Computed values

Compound & Symmetry & System & Functional & Calculated largest energy gap near the Fermi level [eV] & Calculated energy gap between occupied and unoccupied states [eV] & measured \\
\hline
Zn$_2$SeTe & P3m1, No. 156 & neutral tellurium-on-selenium antisite defect (TeSe), 36-atom supercell & hybrid DFT (HSE06) & 1.539 & 1.539 & undoped ZnSe0.5Te0.5 (alloy, F-43m): band gap 2.12 eV \\